1. beryllium-doped GaAs with a dopant concentration of 10^18.85 cm⁻³, grown at 900 °C and anion share 0.5: HSE (33% exact exchange) defect energies in mass action log10 of the holes per cm³ 18.85, log10 of the compensating charge per cm³ 13.8, log10 of the solubility per cm³ 20.14, supersaturation -0.619 eV
2. InAs with 47% GaAs, doped with 10^19.3 cm⁻³ Zn, grown at 600 °C with anion share 0.9 and 10^−1 bar of hydrogen, annealed at 400 °C: VASP (PBEsol with hybrid band edges) log10 of the holes per cm³ 19.29, acceptor level 0.0190 eV, log10 of the compensating charge per cm³ 17.67, log10 of the solubility per cm³ 19.50, supersaturation -0.0651 eV
3. Si grown at 1200 °C and doped with B to 10^20.2 cm⁻³: VASP (PBEsol with hybrid band edges) log10 of the holes per cm³ 20.20, log10 of the solubility per cm³ 19.95, supersaturation 0.148 eV
4. lithium-doped ZnTe with a dopant concentration of 10^18.5 cm⁻³, grown at 1000 °C and anion share 1: VASP (PBEsol) log10 of the holes per cm³ 19.52, acceptor level 0.0447 eV, log10 of the solubility per cm³ 21.12, supersaturation -0.788 eV
5. Ge grown at 900 °C and doped with Ga to 10^16.1 cm⁻³: VASP (PBEsol) log10 of the holes per cm³ 18.78, acceptor level 0.00790 eV
6. thallium-doped SnO with a dopant concentration of 10^18.3 cm⁻³, grown at 550 °C and anion share 1: our DFT code (r2SCAN) log10 of the holes per cm³ 19.36, log10 of the solubility per cm³ 19.96, supersaturation -0.374 eV
7. B-doped 4H-SiC (N_B = 10^18.65 cm⁻³, T_growth = 2000 °C, anion share = 1): our DFT code (r2SCAN) log10 of the holes per cm³ 17.90, log10 of the compensating charge per cm³ 13.73, supersaturation -0.696 eV
8. nitrogen-doped Cu₂O with a dopant concentration of 10^18 cm⁻³, grown at 840 °C and anion share 1: VASP (PBEsol) log10 of the holes per cm³ 20.58
9. ZnTe, doped with 10^16.7 cm⁻³ Cu, grown at 925 °C with anion share 0.9: our DFT code (r2SCAN) log10 of the holes per cm³ 19.14, acceptor level 0.0873 eV, log10 of the compensating charge per cm³ 13.1, log10 of the solubility per cm³ 20.64, supersaturation -1.37 eV
10. zinc-doped GaAs with a dopant concentration of 10^17 cm⁻³, annealed at 475 °C after growth at 475 °C, an anion share of 0.33 and a hydrogen partial pressure of 10^−1 bar: HSE (33% exact exchange) defect energies in mass action log10 of the holes per cm³ 16.98, supersaturation -0.573 eV
11. Ga/Ge co-doped 4H-SiC (N_Ga = 10^18 cm⁻³, N_Ge = 10^19 cm⁻³, T_growth = 1500 °C, anion share = 1): our DFT code (r2SCAN) log10 of the holes per cm³ 17.28, acceptor level 0.183 eV, supersaturation -0.494 eV
12. Ge with 10% Si, doped with 10^20.47 cm⁻³ Ga, grown at 400 °C: VASP (PBEsol with hybrid band edges) log10 of the holes per cm³ 20.47, log10 of the solubility per cm³ 19.97
13. phosphorus-doped MoS₂ with a dopant concentration of 10^18 cm⁻³, grown at 635 °C and anion share 0.65: HSE06 defect energies in mass action log10 of the holes per cm³ 16.81, log10 of the solubility per cm³ 17.07, supersaturation 0.299 eV
14. Si, doped with 10^20 cm⁻³ Ga, grown at 900 °C: our DFT code (r2SCAN) log10 of the holes per cm³ 20.00, log10 of the compensating charge per cm³ 12.02, supersaturation -0.0435 eV
15. niobium-doped WS₂ with a dopant concentration of 10^20.7 cm⁻³, grown at 1100 °C and anion share 0.8: VASP (PBEsol) log10 of the holes per cm³ 20.70, supersaturation -0.184 eV
16. beryllium-doped GaSb with a dopant concentration of 10^20.7 cm⁻³, grown at 700 °C and anion share 0.79: VASP (PBEsol with hybrid band edges) log10 of the holes per cm³ 20.62, acceptor level 0.0101 eV, log10 of the solubility per cm³ 20.04
17. GaAs:Zn (40% AlAs, [Zn] = 10^19 cm⁻³, growth temperature 650 °C, anion share 0.3): VASP (PBEsol) log10 of the holes per cm³ 19.00, acceptor level 0.0399 eV, log10 of the solubility per cm³ 19.75, supersaturation -0.266 eV
18. SnS, doped with 10^19.05 cm⁻³ Na, grown at 350 °C with anion share 1: HSE (33% exact exchange) defect energies in mass action log10 of the holes per cm³ 19.05, log10 of the compensating charge per cm³ 13.43, supersaturation -0.0510 eV
19. sodium-doped SnSe with a dopant concentration of 10^18.64 cm⁻³, grown at 283 °C and anion share 1: our DFT code (r2SCAN) log10 of the holes per cm³ 19.31, acceptor level 0.00104 eV, supersaturation -0.223 eV
20. zinc-doped GaSb with a dopant concentration of 10^19.33 cm⁻³, grown at 700 °C and anion share 1: HSE (33% exact exchange) defect energies in mass action log10 of the holes per cm³ 19.33, log10 of the compensating charge per cm³ 16.86, supersaturation -0.651 eV
21. sodium-doped SnO with a dopant concentration of 10^17 cm⁻³, grown at 450 °C and anion share 0: HSE (33% exact exchange) defect energies in mass action log10 of the holes per cm³ 17.00, log10 of the solubility per cm³ 19.04, supersaturation -0.355 eV
22. cadmium-doped GaAs with a dopant concentration of 10^18.2 cm⁻³, grown at 900 °C and anion share 0.3: VASP (PBEsol with hybrid band edges) log10 of the holes per cm³ 18.09, log10 of the compensating charge per cm³ 14.01, supersaturation -0.265 eV
23. SiGe grown at 575 °C with 5% Ge and B doping of 10^19.55 cm⁻³: our DFT code (r2SCAN) log10 of the holes per cm³ 19.55, supersaturation 0.288 eV
24. CuI:Li (20% CuBr, [Li] = 10^16.5 cm⁻³, growth temperature 260 °C, anion share 0.92): VASP (PBEsol with hybrid band edges) log10 of the holes per cm³ 18.82, log10 of the compensating charge per cm³ 17.46
25. GaSb, doped with 10^19.35 cm⁻³ Mg, grown at 625 °C with anion share 1 and 10^−2 bar of hydrogen, annealed at 450 °C: VASP (PBEsol) log10 of the holes per cm³ 19.39, acceptor level 0.0102 eV, log10 of the compensating charge per cm³ 14.24, supersaturation -0.257 eV
26. ZnSe, doped with 10^18 cm⁻³ Li, grown at 500 °C with anion share 1: VASP (PBEsol) log10 of the holes per cm³ 17.76, log10 of the compensating charge per cm³ 14.47, supersaturation -0.384 eV
27. CuInSe2, doped with 10^18 cm⁻³ Cd, grown at 600 °C with anion share 0.4 and copper share 0.8: VASP (PBEsol with hybrid band edges) log10 of the holes per cm³ 4.283, log10 of the compensating charge per cm³ 19.24, log10 of the solubility per cm³ 20.98, supersaturation -0.554 eV
28. zinc-doped GaAs with a dopant concentration of 10^18.24 cm⁻³, grown at 420 °C and anion share 0.6: HSE (33% exact exchange) defect energies in mass action log10 of the holes per cm³ 18.19, supersaturation -0.224 eV
29. GaP, doped with 10^19 cm⁻³ Zn, grown at 1000 °C with anion share 0.8: VASP (PBEsol) log10 of the holes per cm³ 19.00, log10 of the solubility per cm³ 20.21, supersaturation -0.614 eV
30. CuScO₂ grown at 685 °C (anion share 0, Cu share 0.5) with Mg at a doping level of 10^16 cm⁻³: VASP (PBEsol with hybrid band edges) log10 of the holes per cm³ 16.92, log10 of the compensating charge per cm³ 15.99, log10 of the solubility per cm³ 19.16, supersaturation -0.890 eV
31. cadmium-doped GaSe with a dopant concentration of 10^17.4 cm⁻³, grown at 900 °C and anion share 0.9: our DFT code (r2SCAN) log10 of the holes per cm³ 17.03, log10 of the solubility per cm³ 18.19, supersaturation -0.263 eV
32. phosphorus-doped ZnTe with a dopant concentration of 10^19.1 cm⁻³, grown at 1000 °C and anion share 0.4: our DFT code (r2SCAN) log10 of the holes per cm³ 19.11, acceptor level 0.0447 eV, supersaturation -0.623 eV